Formula, Case, Functional, Remark, Quadrupole coupling constant C_Q of ¹¹⁵In [MHz]
amorphous 3:1:2 indium-gallium-zinc oxide, "In atom (bonded to 6 O; 3.39 Å from the defect) at interstitial H (charge -1; as H on metal; nearest metals In at 1.8 Å, In at 2.0 Å, In at 2.8 Å, In at 3.0 Å and In at 3.4 Å)", LAK on r2SCAN geometries, "such values missed their lab check, which had only other elements; a learned potential made the glass; usually not the lowest form at this charge; includes a lasting rearrangement of the glass", 206
amorphous InGaZnO4 (a-InGaZnO4), "In atom (bonded to 5 O; 2.65 Å from the defect) at interstitial H (charge -1; as a hydroxyl; nearest metals Zn at 2.4 Å, In at 2.6 Å, In at 2.6 Å, Zn at 2.8 Å and In at 3.2 Å)", LAK on r2SCAN geometries, "such values missed their lab check, which had only other elements; a learned potential made the glass; it may ionize in a larger cell; metals trap two of the electrons, and in HSE06 such forms are almost never as stable as charge +1; includes a lasting rearrangement of the glass", -256